Calculated properties

## ErAuIn (space group P-62m)
r²SCAN results
states at the Fermi level: 0.32 per eV per atom

## CrMnP (space group P-62m)
r²SCAN results
interband ε2 (0.5 eV): 25
interband ε2 (0.75 eV): 31
interband ε2 (1 eV): 25
interband ε2 (1.25 eV): 26
interband ε2 (1.5 eV): 26
interband ε2 (2 eV): 19